Relaxed structures from a DFT study of Si on C's site at the C core of the basal 30° Shockley partial in SiC (P63mc)

They can include metastable forms and reference structures, such as a clean host or a free molecule. Learned potentials proposed many of the starting structures, and made any amorphous part.

The defect in the dipole's cell (C447Si449, charge -2), relaxed in r2SCAN:
896
Lattice="19.1785 -20.1684 -0.681 18.2296 20.1684 0.7312 0 0 12.3107" pbc="T T T"
Si 20.822 -2.199 0.132
C 15.412 -0.327 0.08
Si 12.114 0.366 0.068
C 17.265 -17.956 0.191
Si 20.827 -17.331 0.194
C 20.899 -5.352 0.242
Si 19.108 -4.729 0.228
C 19.057 -2.834 0.156
C 24.434 -2.8 0.186
Si 15.496 -2.218 0.187
Si 26.21 -2.137 0.197
C 15.552 -15.435 0.289
C 20.884 -15.439 0.253
Si 19.112 -14.812 0.264
C 19.144 -12.912 0.3
C 24.497 -12.911 0.324
Si 15.589 -12.293 0.332
Si 20.927 -12.29 0.3
C 15.595 -10.407 0.328
C 20.933 -10.395 0.307
Si 17.371 -9.775 0.305
Si 22.714 -9.761 0.327
C 17.364 -7.88 0.284
C 22.707 -7.858 0.319
Si 15.584 -7.265 0.297
Si 20.919 -7.244 0.285
C 15.565 -5.377 0.268
Si 13.783 -4.761 0.305
Si 24.475 -4.696 0.279
C 13.744 -2.864 0.265
C 13.809 -12.906 0.37
C 10.258 -10.397 0.428
C 26.288 -10.397 0.388
Si 12.039 -9.782 0.377
C 12.034 -7.9 0.355
Si 10.253 -7.296 0.415
Si 26.285 -7.209 0.393
C 10.248 -5.423 0.419
C 26.281 -5.298 0.359
Si 10.224 -2.501 0.385
Si 28.07 -9.764 0.453
C 28.066 -7.852 0.477
Si 8.453 -4.827 0.502
Si 29.895 -4.697 0.543
C 31.672 -5.35 0.596
C 8.438 -2.971 0.554
C 29.938 -2.802 0.603
Si 4.991 -2.221 0.647
C 3.213 -2.847 0.662
Si 31.752 -2.189 0.689
C 5.065 -0.327 0.741
Si 8.485 0.376 0.716
C 31.877 -0.298 0.836
Si 3.314 0.318 0.769
Si 35.416 0.325 0.835
Si 30.143 0.347 0.91
C 3.417 2.206 0.871
Si 7.01 2.838 0.948
C 8.788 2.213 1.026
C 30.2 2.242 1.027
Si 33.738 2.845 0.962
C 7.069 4.723 1.003
Si 5.287 5.355 0.97
Si 7.11 7.866 1.048
Si 28.482 2.97 1.143
Si 10.696 5.305 1.13
Si 32.02 5.369 1.073
C 10.692 7.22 1.132
C 28.49 4.825 1.165
Si 26.712 5.416 1.243
C 26.71 7.293 1.234
Si 12.473 7.859 1.211
Si 28.491 7.897 1.176
C 12.466 9.759 1.218
Si 24.926 10.393 1.228
C 24.926 12.272 1.222
Si 12.471 12.926 1.247
C 24.999 2.251 1.316
C 12.505 4.711 1.269
C 23.183 4.752 1.323
Si 16.08 5.353 1.328
Si 21.406 5.371 1.343
C 16.054 7.249 1.285
C 21.385 7.263 1.31
Si 17.829 7.877 1.305
Si 23.155 7.893 1.286
C 17.819 9.766 1.292
C 23.148 9.772 1.266
Si 14.249 10.393 1.262
Si 19.596 10.399 1.292
C 14.252 12.292 1.281
C 19.601 12.291 1.298
Si 17.826 12.917 1.306
Si 23.156 12.905 1.268
C 17.85 14.804 1.337
C 23.17 14.787 1.299
Si 16.078 15.44 1.337
Si 21.405 15.431 1.334
Si 25.078 0.352 1.437
C 14.355 2.196 1.421
C 19.712 2.216 1.426
Si 12.54 2.823 1.362
Si 17.924 2.838 1.424
Si 23.226 2.864 1.371
C 17.868 4.728 1.358
C 16.127 17.333 1.397
Si 17.917 17.967 1.414
C 23.346 -0.297 1.526
Si 19.816 0.321 1.533
C 17.995 19.859 1.492
C 18.07 -0.321 1.572
Si 14.502 0.301 1.617
C 19.925 -17.958 1.719
Si 18.162 -17.328 1.739
C 16.399 -2.847 1.727
C 21.734 -2.823 1.694
Si 18.156 -2.21 1.683
Si 23.504 -2.181 1.689
C 12.741 -0.351 1.726
C 18.214 -15.438 1.797
Si 16.447 -14.809 1.829
Si 21.786 -14.813 1.803
C 21.819 -12.911 1.839
Si 18.255 -12.293 1.843
C 18.262 -10.401 1.843
Si 20.04 -9.768 1.842
C 14.699 -7.888 1.846
C 20.032 -7.871 1.825
Si 18.249 -7.254 1.816
C 18.228 -5.365 1.779
C 23.583 -5.333 1.82
Si 16.444 -4.741 1.789
Si 21.785 -4.718 1.775
C 27.207 -2.721 1.816
Si 12.84 -2.24 1.802
C 16.474 -12.914 1.863
Si 12.928 -12.281 1.919
Si 23.605 -12.289 1.861
C 12.93 -10.402 1.908
C 23.61 -10.39 1.874
Si 14.706 -9.778 1.869
Si 25.393 -9.757 1.917
C 25.388 -7.845 1.921
Si 12.919 -7.279 1.881
Si 23.598 -7.229 1.862
C 12.905 -5.396 1.864
Si 27.192 -4.653 1.904
Si 9.365 -9.783 1.976
C 9.36 -7.909 1.961
Si 7.583 -7.293 2.027
Si 28.965 -7.221 2.034
Si 11.125 -4.796 1.956
C 11.091 -2.887 1.977
C 7.586 -5.426 2.056
C 28.975 -5.317 2.051
Si 5.829 -4.757 2.107
Si 7.64 -2.263 2.123
Si 29.052 -2.157 2.143
Si 32.58 -4.721 2.159
C 5.859 -2.863 2.166
C 32.629 -2.825 2.226
Si 2.34 -2.205 2.212
Si 34.428 -2.198 2.264
C 7.737 -0.364 2.252
C 2.411 -0.314 2.288
Si 0.659 0.324 2.312
Si 5.97 0.3 2.297
Si 27.636 0.55 2.347
C 34.515 -0.306 2.363
Si 32.76 0.333 2.401
C 6.101 2.188 2.45
Si 4.325 2.83 2.432
C 29.273 -0.293 2.455
C 32.842 2.219 2.496
C 4.386 4.724 2.492
Si 9.765 2.754 2.629
Si 31.093 2.86 2.568
C 9.79 4.666 2.637
C 31.125 4.749 2.618
Si 7.993 5.323 2.567
C 8.009 7.233 2.595
C 27.619 2.368 2.707
Si 29.373 5.413 2.697
C 29.379 7.291 2.707
Si 9.793 7.855 2.66
C 9.788 9.761 2.682
Si 11.569 10.397 2.747
Si 25.853 2.916 2.826
C 25.827 4.789 2.8
Si 13.399 5.343 2.807
Si 24.056 5.394 2.846
C 13.38 7.242 2.767
C 24.044 7.279 2.823
Si 15.157 7.871 2.813
Si 20.495 7.884 2.847
Si 25.82 7.898 2.779
C 15.146 9.763 2.807
C 20.486 9.769 2.829
C 25.815 9.771 2.76
Si 16.926 10.397 2.828
Si 22.262 10.4 2.81
C 11.569 12.303 2.772
C 16.93 12.292 2.84
C 22.265 12.287 2.81
Si 15.151 12.918 2.829
Si 20.493 12.915 2.837
C 11.604 2.145 2.883
C 22.359 2.229 2.929
Si 15.248 2.83 2.95
C 15.196 4.72 2.869
C 20.529 4.736 2.893
Si 18.748 5.362 2.889
C 18.723 7.256 2.851
C 15.176 14.808 2.86
C 20.513 14.799 2.868
Si 18.745 15.437 2.885
C 18.789 17.329 2.942
C 26.056 -0.248 2.991
Si 22.452 0.335 3.046
C 17.048 2.208 2.973
Si 20.582 2.848 2.951
C 15.437 -0.336 3.14
C 20.707 -0.312 3.091
Si 17.172 0.312 3.092
C 19.056 -2.835 3.236
Si 20.82 -2.199 3.212
C 17.265 -17.956 3.268
Si 20.825 -17.33 3.272
C 20.884 -15.438 3.331
Si 19.111 -14.811 3.342
C 15.569 -5.38 3.344
C 20.899 -5.353 3.321
Si 19.108 -4.73 3.307
C 13.754 -2.873 3.327
C 24.45 -2.787 3.262
Si 15.503 -2.225 3.257
Si 26.238 -2.117 3.281
Si 11.8 0.262 3.283
C 15.552 -15.434 3.366
C 13.81 -12.906 3.448
C 19.143 -12.912 3.378
C 24.501 -12.918 3.401
Si 15.589 -12.293 3.408
Si 20.927 -12.29 3.378
C 15.595 -10.406 3.403
C 20.933 -10.396 3.385
Si 17.372 -9.775 3.382
Si 22.714 -9.762 3.406
C 12.033 -7.9 3.432
C 17.365 -7.881 3.361
C 22.706 -7.86 3.397
Si 15.586 -7.266 3.375
Si 20.919 -7.245 3.363
C 26.283 -5.298 3.435
Si 13.789 -4.764 3.381
Si 24.481 -4.689 3.356
C 10.257 -10.396 3.507
C 26.288 -10.398 3.466
Si 12.039 -9.782 3.453
Si 28.07 -9.764 3.531
Si 10.25 -7.301 3.487
Si 26.285 -7.209 3.47
C 10.243 -5.434 3.495
C 28.067 -7.852 3.554
Si 8.472 -4.8 3.583
Si 29.893 -4.698 3.625
C 8.47 -2.923 3.643
Si 10.227 -2.325 3.594
C 31.671 -5.35 3.674
C 3.208 -2.847 3.736
C 29.934 -2.803 3.693
Si 4.983 -2.219 3.721
Si 31.747 -2.185 3.773
C 5.048 -0.326 3.803
Si 3.304 0.319 3.838
C 31.857 -0.294 3.933
Si 8.577 0.268 3.852
Si 35.417 0.326 3.913
C 3.414 2.206 3.95
Si 30.102 0.354 4.006
Si 7.022 2.808 4.026
Si 33.738 2.846 4.039
Si 5.294 5.345 4.048
C 10.215 -0.507 4.135
C 8.806 2.143 4.092
C 30.203 2.24 4.111
C 7.079 4.702 4.081
Si 7.111 7.865 4.128
Si 28.476 2.926 4.231
C 28.485 4.801 4.247
Si 10.698 5.306 4.204
Si 32.021 5.37 4.151
C 10.694 7.22 4.209
C 12.505 4.695 4.331
Si 26.714 5.41 4.321
C 26.711 7.29 4.312
Si 12.474 7.86 4.289
Si 28.49 7.9 4.254
C 12.466 9.759 4.295
C 23.148 9.772 4.344
Si 14.249 10.394 4.339
Si 24.925 10.392 4.307
C 24.924 12.27 4.303
Si 12.471 12.926 4.325
Si 23.155 12.905 4.346
C 24.999 2.26 4.39
Si 12.535 2.8 4.418
Si 23.228 2.865 4.446
C 17.869 4.727 4.436
C 23.183 4.752 4.4
Si 16.08 5.351 4.406
Si 21.407 5.372 4.42
C 16.055 7.248 4.363
C 21.384 7.263 4.388
Si 17.83 7.877 4.383
Si 23.155 7.893 4.363
C 17.818 9.766 4.37
Si 19.596 10.399 4.37
C 14.252 12.293 4.358
C 19.601 12.291 4.376
Si 17.825 12.916 4.384
C 17.849 14.804 4.415
C 23.167 14.787 4.374
Si 16.078 15.439 4.414
Si 21.403 15.43 4.411
Si 25.117 0.369 4.498
C 14.361 2.193 4.487
C 19.711 2.216 4.505
Si 17.923 2.837 4.503
C 16.128 17.332 4.475
Si 17.916 17.967 4.492
C 23.367 -0.289 4.586
Si 19.81 0.32 4.614
C 17.994 19.859 4.57
C 12.853 -0.37 4.737
C 18.061 -0.321 4.654
Si 14.545 0.297 4.656
C 19.925 -17.958 4.797
Si 18.162 -17.329 4.817
C 16.395 -2.847 4.807
C 21.739 -2.82 4.769
Si 18.153 -2.21 4.762
Si 23.51 -2.174 4.762
C 18.214 -15.438 4.875
Si 16.446 -14.809 4.907
Si 21.787 -14.812 4.881
C 16.474 -12.913 4.941
C 21.82 -12.911 4.916
Si 18.255 -12.293 4.921
Si 23.608 -12.294 4.938
C 18.261 -10.401 4.921
Si 14.709 -9.782 4.947
Si 20.04 -9.769 4.92
C 14.707 -7.897 4.923
C 20.031 -7.871 4.904
Si 18.248 -7.255 4.894
Si 23.599 -7.229 4.938
C 12.929 -5.425 4.94
C 18.227 -5.366 4.857
C 23.585 -5.334 4.894
Si 16.442 -4.741 4.868
Si 21.787 -4.717 4.852
C 27.198 -2.731 4.898
Si 12.878 -2.264 4.872
Si 12.929 -12.28 4.996
C 12.93 -10.401 4.986
C 23.611 -10.393 4.952
Si 25.394 -9.758 4.995
C 9.361 -7.902 5.04
C 25.389 -7.844 4.999
Si 12.931 -7.292 4.959
Si 11.154 -4.845 5.015
Si 27.189 -4.656 4.982
C 11.169 -3.014 5.013
Si 9.365 -9.78 5.054
Si 7.585 -7.284 5.101
Si 28.964 -7.223 5.112
C 7.586 -5.411 5.125
C 28.973 -5.32 5.129
Si 5.823 -4.758 5.182
Si 32.581 -4.722 5.236
C 5.837 -2.872 5.24
Si 7.596 -2.252 5.198
Si 29.023 -2.146 5.223
C 32.634 -2.829 5.302
Si 2.342 -2.206 5.291
Si 34.43 -2.198 5.341
C 7.604 -0.36 5.299
C 2.416 -0.314 5.368
C 34.522 -0.307 5.438
Si 0.66 0.323 5.391
Si 5.913 0.306 5.368
C 29.16 -0.263 5.516
Si 32.771 0.334 5.47
C 6.094 2.189 5.527
Si 4.325 2.834 5.51
C 32.845 2.22 5.574
Si 31.097 2.862 5.642
C 4.386 4.724 5.57
Si 8.001 5.312 5.642
Si 9.797 2.743 5.69
C 9.798 4.657 5.708
C 31.126 4.75 5.695
C 8.011 7.226 5.672
Si 9.794 7.853 5.738
C 27.59 2.371 5.78
Si 29.374 5.415 5.766
C 13.377 7.234 5.842
C 29.38 7.292 5.782
C 9.788 9.76 5.76
C 25.815 9.772 5.838
Si 11.569 10.397 5.825
C 11.568 12.303 5.849
C 10.242 -0.517 5.899
C 11.642 2.155 5.948
Si 25.839 2.927 5.901
C 15.194 4.716 5.946
C 25.821 4.796 5.879
Si 13.396 5.331 5.88
Si 24.053 5.397 5.924
C 18.724 7.256 5.928
C 24.042 7.281 5.9
Si 15.155 7.868 5.89
Si 20.495 7.884 5.924
Si 25.82 7.898 5.857
C 15.144 9.761 5.884
C 20.486 9.769 5.907
Si 16.925 10.396 5.906
Si 22.262 10.4 5.887
C 16.93 12.291 5.918
C 22.265 12.288 5.888
Si 15.151 12.917 5.907
Si 20.492 12.915 5.915
C 15.177 14.807 5.938
C 20.512 14.8 5.946
C 25.949 -0.286 6.047
C 22.364 2.229 6.006
Si 15.241 2.825 6.024
Si 20.584 2.847 6.028
C 20.531 4.736 5.97
Si 18.75 5.362 5.966
Si 18.745 15.437 5.963
C 18.789 17.329 6.021
Si 22.465 0.335 6.113
Si 27.591 0.554 6.144
C 17.042 2.207 6.051
C 15.413 -0.332 6.229
C 20.719 -0.312 6.164
Si 11.874 0.264 6.185
Si 17.159 0.311 6.179
C 17.264 -17.956 6.347
C 19.06 -2.836 6.312
C 24.434 -2.8 6.341
Si 15.501 -2.222 6.34
Si 20.824 -2.2 6.288
Si 20.827 -17.331 6.35
C 15.551 -15.435 6.445
C 20.885 -15.439 6.408
Si 19.112 -14.812 6.42
C 17.364 -7.881 6.44
Si 20.92 -7.245 6.44
C 15.567 -5.38 6.423
C 20.9 -5.353 6.397
Si 19.11 -4.731 6.383
Si 24.475 -4.696 6.434
C 13.753 -2.869 6.419
Si 26.21 -2.137 6.353
C 13.809 -12.906 6.526
C 19.144 -12.913 6.455
C 24.505 -12.924 6.479
Si 15.589 -12.293 6.487
Si 20.928 -12.291 6.456
C 15.594 -10.406 6.483
C 20.934 -10.396 6.462
C 26.289 -10.4 6.543
Si 12.038 -9.781 6.532
Si 17.371 -9.775 6.461
Si 22.715 -9.762 6.483
C 12.033 -7.899 6.51
C 22.707 -7.859 6.474
Si 15.585 -7.265 6.453
Si 26.285 -7.21 6.548
C 26.281 -5.298 6.515
Si 13.787 -4.762 6.461
Si 10.251 -2.324 6.483
C 10.258 -10.398 6.584
Si 28.07 -9.765 6.609
C 28.066 -7.853 6.633
Si 10.251 -7.295 6.569
C 10.247 -5.425 6.57
Si 8.477 -4.789 6.65
Si 29.895 -4.697 6.698
C 8.484 -2.91 6.689
Si 8.65 0.248 6.747
C 31.672 -5.35 6.751
C 3.21 -2.848 6.817
C 29.938 -2.802 6.758
Si 4.986 -2.22 6.802
Si 31.752 -2.189 6.844
C 5.047 -0.329 6.893
Si 3.305 0.317 6.925
C 31.877 -0.298 6.992
Si 35.414 0.325 6.991
C 3.416 2.205 7.027
Si 30.143 0.347 7.066
C 8.848 2.113 7.148
Si 7.044 2.786 7.095
Si 33.737 2.845 7.118
Si 5.301 5.337 7.125
C 30.2 2.242 7.182
C 7.091 4.687 7.157
Si 32.02 5.369 7.229
Si 7.113 7.862 7.204
Si 28.482 2.97 7.299
C 28.49 4.825 7.321
Si 10.698 5.299 7.282
C 10.693 7.216 7.287
Si 28.491 7.897 7.331
C 12.503 4.691 7.411
Si 26.712 5.416 7.398
C 16.055 7.248 7.44
C 26.71 7.293 7.39
Si 12.473 7.857 7.364
Si 23.155 7.894 7.441
C 12.465 9.758 7.372
C 17.818 9.765 7.447
C 23.149 9.773 7.422
Si 14.248 10.393 7.417
Si 19.596 10.399 7.447
Si 24.926 10.395 7.384
C 14.252 12.292 7.436
C 24.925 12.275 7.378
Si 12.471 12.925 7.403
Si 23.155 12.906 7.424
C 24.999 2.251 7.471
Si 12.531 2.794 7.5
Si 23.227 2.864 7.527
C 17.87 4.727 7.512
C 23.183 4.752 7.478
Si 16.081 5.352 7.481
Si 21.407 5.371 7.498
C 21.385 7.263 7.466
Si 17.83 7.877 7.46
C 19.601 12.291 7.453
Si 17.825 12.916 7.462
C 17.849 14.803 7.493
C 23.168 14.788 7.454
Si 16.078 15.439 7.492
Si 21.404 15.43 7.49
Si 25.078 0.352 7.593
C 14.351 2.192 7.569
C 19.713 2.216 7.58
Si 17.925 2.838 7.577
C 16.126 17.333 7.553
Si 17.915 17.967 7.57
C 17.991 19.859 7.649
C 18.075 -0.323 7.721
C 23.347 -0.297 7.682
Si 14.474 0.298 7.735
Si 19.818 0.321 7.686
Si 18.158 -2.211 7.837
Si 23.505 -2.181 7.845
C 12.698 -0.354 7.813
C 19.924 -17.958 7.874
Si 18.162 -17.328 7.894
C 18.229 -5.366 7.934
Si 16.446 -4.742 7.944
Si 21.785 -4.718 7.931
C 16.403 -2.85 7.88
C 21.734 -2.823 7.85
Si 12.838 -2.24 7.946
C 18.214 -15.438 7.952
Si 16.447 -14.809 7.984
Si 21.791 -14.816 7.957
C 16.474 -12.914 8.018
C 21.822 -12.913 7.994
Si 18.255 -12.293 7.998
Si 23.608 -12.294 8.015
C 18.262 -10.402 7.999
C 23.611 -10.394 8.028
Si 14.705 -9.777 8.024
Si 20.04 -9.769 7.997
C 14.697 -7.886 8.001
C 20.032 -7.871 7.981
Si 12.916 -7.275 8.036
Si 18.25 -7.255 7.972
Si 23.598 -7.229 8.017
C 12.9 -5.391 8.017
C 23.584 -5.333 7.975
C 27.207 -2.721 7.972
Si 12.928 -12.281 8.074
C 12.929 -10.402 8.063
Si 9.364 -9.782 8.13
Si 25.394 -9.758 8.072
C 9.359 -7.908 8.114
C 25.388 -7.845 8.076
Si 11.12 -4.774 8.085
Si 27.192 -4.653 8.059
C 11.084 -2.863 8.077
Si 7.587 -7.281 8.176
Si 28.965 -7.222 8.189
C 7.593 -5.405 8.198
C 28.975 -5.317 8.206
Si 5.832 -4.753 8.258
Si 32.58 -4.721 8.314
C 5.864 -2.862 8.314
Si 7.648 -2.258 8.267
Si 29.052 -2.157 8.299
C 7.764 -0.367 8.323
C 32.629 -2.826 8.382
Si 2.34 -2.206 8.368
Si 34.428 -2.198 8.42
C 2.407 -0.314 8.444
Si 5.989 0.293 8.417
C 34.515 -0.306 8.519
Si 0.657 0.323 8.468
Si 27.637 0.55 8.503
C 29.273 -0.293 8.61
Si 32.759 0.332 8.557
C 6.116 2.177 8.599
Si 4.335 2.823 8.584
C 4.393 4.717 8.647
C 32.842 2.219 8.652
Si 31.093 2.86 8.723
Si 8.001 5.311 8.721
C 8.011 7.225 8.749
Si 9.788 2.732 8.776
C 9.795 4.65 8.786
C 31.125 4.749 8.773
Si 9.794 7.852 8.815
C 9.788 9.759 8.837
C 27.619 2.368 8.862
Si 29.373 5.413 8.853
C 13.379 7.239 8.917
C 29.379 7.291 8.863
Si 25.82 7.898 8.934
C 25.815 9.771 8.914
Si 11.569 10.395 8.902
C 11.569 12.302 8.927
C 11.627 2.152 9.042
Si 25.853 2.916 8.982
C 15.196 4.718 9.019
C 20.529 4.736 9.049
C 25.827 4.789 8.955
Si 13.4 5.339 8.951
Si 18.748 5.361 9.044
Si 24.056 5.394 9.001
C 18.722 7.255 9.006
C 24.044 7.279 8.978
Si 15.156 7.87 8.967
Si 20.495 7.883 9.002
C 15.145 9.762 8.962
C 20.485 9.769 8.985
Si 16.925 10.396 8.984
Si 22.261 10.4 8.965
C 16.93 12.291 8.996
C 22.264 12.287 8.965
Si 15.151 12.917 8.985
Si 20.492 12.915 8.993
C 15.176 14.807 9.016
C 20.512 14.799 9.023
Si 18.745 15.437 9.041
C 26.056 -0.248 9.147
C 17.049 2.208 9.124
C 22.359 2.229 9.085
Si 15.25 2.828 9.096
Si 20.581 2.848 9.106
C 18.788 17.328 9.098
C 20.706 -0.312 9.246
Si 17.171 0.311 9.232
Si 22.452 0.335 9.201
C 15.437 -0.335 9.263
C 17.265 -17.956 9.424
Si 20.829 -17.332 9.425
C 19.056 -2.835 9.392
C 24.45 -2.787 9.418
Si 15.501 -2.223 9.404
Si 20.819 -2.199 9.368
Si 26.238 -2.117 9.437
Si 11.824 0.269 9.376
C 15.552 -15.434 9.522
C 20.885 -15.44 9.485
Si 19.112 -14.812 9.497
C 19.144 -12.913 9.533
Si 20.927 -12.291 9.532
C 20.933 -10.396 9.539
Si 17.371 -9.775 9.537
C 17.364 -7.881 9.516
Si 15.585 -7.265 9.53
Si 20.919 -7.245 9.518
C 15.567 -5.379 9.498
C 20.898 -5.353 9.476
Si 13.787 -4.762 9.533
Si 19.108 -4.73 9.462
Si 24.481 -4.689 9.511
C 13.751 -2.87 9.477
C 13.81 -12.906 9.603
C 24.502 -12.92 9.557
Si 15.59 -12.293 9.563
C 15.595 -10.406 9.558
C 26.289 -10.399 9.621
Si 12.039 -9.781 9.608
Si 22.714 -9.762 9.56
C 12.034 -7.899 9.586
C 22.706 -7.86 9.551
Si 10.251 -7.298 9.636
Si 26.285 -7.21 9.625
C 10.245 -5.43 9.635
C 26.283 -5.298 9.59
C 10.257 -10.395 9.661
Si 28.071 -9.765 9.686
C 28.067 -7.853 9.709
Si 8.474 -4.796 9.736
Si 10.237 -2.332 9.694
C 31.671 -5.35 9.83
Si 29.893 -4.699 9.781
C 8.474 -2.918 9.794
C 29.934 -2.803 9.848
C 3.213 -2.847 9.889
Si 4.991 -2.219 9.871
Si 31.747 -2.185 9.929
C 5.063 -0.326 9.939
Si 8.571 0.269 9.92
C 10.228 -0.496 10.004
Si 3.314 0.317 9.985
C 31.857 -0.294 10.089
Si 35.417 0.326 10.069
C 3.419 2.204 10.101
Si 30.102 0.354 10.161
C 8.813 2.136 10.237
Si 7.029 2.805 10.179
Si 33.738 2.845 10.195
C 7.083 4.699 10.236
Si 5.297 5.343 10.204
C 30.203 2.24 10.266
Si 32.021 5.37 10.306
Si 7.112 7.863 10.281
Si 28.476 2.926 10.386
C 28.485 4.801 10.402
Si 10.699 5.301 10.358
C 10.693 7.217 10.363
Si 12.474 7.856 10.442
Si 28.49 7.9 10.409
C 12.466 9.757 10.45
C 24.998 2.26 10.546
C 12.512 4.708 10.48
Si 26.715 5.41 10.476
C 16.054 7.247 10.518
C 21.384 7.263 10.543
C 26.711 7.29 10.467
Si 17.829 7.877 10.538
Si 23.155 7.894 10.518
C 17.818 9.765 10.525
C 23.149 9.773 10.498
Si 14.249 10.393 10.494
Si 19.596 10.399 10.525
Si 24.926 10.394 10.459
C 14.252 12.292 10.514
C 19.601 12.291 10.531
C 24.925 12.273 10.451
Si 12.471 12.925 10.48
Si 17.826 12.916 10.54
Si 23.156 12.906 10.499
C 23.169 14.788 10.526
C 14.375 2.197 10.64
Si 12.557 2.823 10.568
Si 23.227 2.865 10.602
C 17.867 4.726 10.591
C 23.182 4.753 10.555
Si 16.078 5.35 10.56
Si 21.406 5.372 10.575
C 17.85 14.803 10.571
Si 16.078 15.439 10.57
Si 21.405 15.431 10.565
C 16.128 17.332 10.63
Si 17.917 17.967 10.647
C 23.366 -0.289 10.742
Si 25.116 0.369 10.653
C 19.709 2.216 10.659
Si 17.921 2.837 10.656
C 17.995 19.858 10.727
C 12.898 -0.36 10.844
C 18.053 -0.32 10.806
Si 14.578 0.301 10.786
Si 19.806 0.32 10.767
C 21.738 -2.82 10.925
Si 18.149 -2.209 10.916
Si 23.509 -2.174 10.917
C 19.927 -17.959 10.951
Si 18.163 -17.329 10.972
C 18.214 -15.439 11.03
Si 21.786 -14.811 11.035
Si 18.248 -7.254 11.049
C 18.225 -5.364 11.012
C 23.584 -5.333 11.049
Si 16.439 -4.739 11.023
Si 21.787 -4.716 11.007
C 16.389 -2.843 10.961
Si 12.875 -2.259 11.022
Si 16.447 -14.81 11.062
C 16.474 -12.913 11.096
C 21.819 -12.91 11.071
Si 18.255 -12.293 11.076
Si 23.605 -12.289 11.092
C 12.93 -10.401 11.141
C 18.261 -10.401 11.076
C 23.61 -10.39 11.105
Si 14.71 -9.783 11.102
Si 20.04 -9.769 11.075
Si 25.394 -9.757 11.149
C 14.708 -7.899 11.078
C 20.031 -7.871 11.058
Si 12.933 -7.296 11.114
Si 23.599 -7.229 11.093
C 12.934 -5.431 11.095
Si 27.189 -4.657 11.138
C 11.17 -3.032 11.14
C 27.198 -2.731 11.053
Si 12.929 -12.28 11.151
Si 9.367 -9.778 11.209
C 9.363 -7.899 11.193
C 25.389 -7.844 11.154
Si 11.159 -4.858 11.154
Si 7.584 -7.29 11.252
Si 28.965 -7.223 11.267
C 7.583 -5.422 11.273
C 28.973 -5.321 11.285
Si 5.823 -4.76 11.335
Si 32.581 -4.722 11.391
C 5.838 -2.873 11.393
Si 7.603 -2.261 11.36
Si 2.347 -2.206 11.445
Si 29.023 -2.146 11.378
C 7.615 -0.362 11.43
C 32.634 -2.829 11.457
Si 34.431 -2.198 11.496
C 2.427 -0.314 11.521
Si 0.666 0.322 11.545
Si 5.918 0.307 11.51
C 34.522 -0.307 11.594
Si 32.772 0.334 11.625
C 29.16 -0.263 11.671
C 6.095 2.195 11.68
C 32.846 2.22 11.729
Si 4.324 2.835 11.662
C 4.384 4.727 11.725
Si 31.097 2.862 11.797
C 31.126 4.75 11.85
Si 7.998 5.317 11.798
C 8.011 7.23 11.827
Si 10.202 -0.447 11.929
C 27.59 2.371 11.935
Si 9.793 2.738 11.859
C 9.798 4.658 11.865
Si 29.374 5.415 11.921
C 29.38 7.293 11.937
Si 9.794 7.854 11.892
C 9.788 9.761 11.915
C 25.821 4.796 12.035
Si 13.396 5.337 12.038
C 13.377 7.237 11.998
Si 15.155 7.869 12.046
Si 25.82 7.899 12.011
C 15.145 9.761 12.04
C 25.816 9.774 11.992
Si 11.569 10.396 11.98
Si 22.262 10.4 12.042
C 11.569 12.302 12.005
C 22.266 12.288 12.042
C 11.688 2.22 12.111
Si 25.839 2.927 12.056
C 15.193 4.717 12.103
C 20.53 4.735 12.126
Si 18.748 5.361 12.122
Si 24.053 5.398 12.079
C 18.723 7.255 12.084
C 24.043 7.281 12.056
Si 20.495 7.884 12.08
C 20.486 9.769 12.063
Si 16.925 10.396 12.061
C 16.93 12.291 12.074
Si 15.152 12.917 12.062
Si 20.494 12.915 12.07
C 15.177 14.806 12.093
C 20.514 14.8 12.101
Si 18.746 15.437 12.118
C 25.948 -0.286 12.202
C 17.044 2.208 12.208
C 22.363 2.229 12.162
Si 15.245 2.827 12.181
Si 20.583 2.847 12.183
C 18.792 17.33 12.175
C 20.714 -0.311 12.319
Si 17.16 0.312 12.337
Si 22.463 0.336 12.269
Si 27.591 0.554 12.299
